Calculated properties

As measured, NbSe2 (P63/mmc) has a band gap of 0 eV (a metal, no gap).
Task: estimate the r2SCAN+rVV10 result for NbSe₂ (R3̄m).
Answer: calculated band gap 0.00 eV

Q: What does r2SCAN give for YZr₂Cu₄Si₄ (Immm)?
A: The formation energy is -0.63 eV per atom.

Task: estimate the r2SCAN shifted to the HSE06 gap result for Y2As4O9 (P-1).
Answer: refractive index at 589 nm (at 26° from c) 1.95, refractive index at 589 nm (at 36° from a) 2.01 and refractive index at 589 nm (at 15° from b) 2.02

Q: What does r2SCAN+U+rVV10 shifted to the HSE06 gap give for Pb₂Mn₃O₈ (C2/m)?
A: The refractive index at 589 nm (at 4° from a) is 2.71, the refractive index at 589 nm (along b) is 2.72 and the refractive index at 589 nm (nearly perpendicular to the ab plane) is 2.81.

Q: What does r2SCAN+rVV10 give for Rb₂ThTe₃ (C2/m)?
A: The electrons per atom (filled shells, Rb 4p) is 6.0, the band centre from the valence band top (filled shells, Rb 4p) is -10.48 eV, the electrons per atom (filled shells, Th 6d) is 2.3, the electrons per atom (filled shells, Th 5f) is 0.6, the band centre from the valence band top (filled shells, Th 5f) is -0.45 eV and the electrons per atom (filled shells, Te 5s) is 1.7.

Q: What does r2SCAN give for KNdP₄O₁₂ (P2₁)?
A: The elastic constant (C11) is 88.3 GPa, the elastic constant (C12) is 16.6 GPa, the elastic constant (C13) is 35.9 GPa, the elastic constant (C22) is 92.7 GPa, the elastic constant (C23) is 29.1 GPa and the elastic constant (C33) is 101 GPa.

Q: What does r2SCAN give for BaRh₂Zn₂ (Fddd)?
A: The formation energy is -0.35 eV per atom.

Task: estimate the r2SCAN result for YAlGe (P6̄m2).
Answer: formation energy -0.68 eV per atom

Task: estimate the r2SCAN result for Y₂TiPt₃Ge₄ (P4̄m2).
Answer: colour CIELAB (L*) 76, colour CIELAB (a*) -2, colour CIELAB (b*) 5 and colour CIELAB (C*) 6

Q: What does r2SCAN+rVV10 give for Cs₃LiNp₃Se₈ (R3̄m)?
A: The mean Bader basin volume (Cs) is 38.4 Å³, the mean Bader basin volume (Li) is 4.3 Å³, the mean Bader basin volume (Np) is 20.5 Å³ and the mean Bader basin volume (Se) is 38.4 Å³.

Q: What does r2SCAN give for BaPtAgIn (R3m)?
A: The mean Bader basin volume (Ba) is 29.3 Å³, the mean Bader basin volume (Pt) is 29.6 Å³, the mean Bader basin volume (Ag) is 25.4 Å³ and the mean Bader basin volume (In) is 24.1 Å³.

Task: estimate the r2SCAN result for Y3Cu6Ga5 (Immm).
Answer: nearest neighbours (Cu–Ga) 2.45 Å and nearest neighbours (Y–Cu) 2.93 Å

Task: estimate the r2SCAN result for Sc₄AuGaO (Cmcm).
Answer: states at Fermi level with spin-orbit coupling 0.30 per eV per atom

Task: estimate the r2SCAN result for Ti2Nb4C3Sb3 (C2/c).
Answer: resistivity times mean free path along worst axis 21.9 ×10⁻¹⁶ Ω m²

Task: estimate the r2SCAN result for Y3RhIr2In2Sn (Amm2).
Answer: mean interband ε2 from 800 to 2500 nm 36

Q: What does r2SCAN give for NdMo₂SbO₉ (C2/c)?
A: The elastic constant (C11) is 115 GPa, the elastic constant (C12) is 35.0 GPa, the elastic constant (C13) is 27.0 GPa, the elastic constant (C22) is 64.5 GPa, the elastic constant (C23) is 32.9 GPa and the elastic constant (C33) is 64.6 GPa.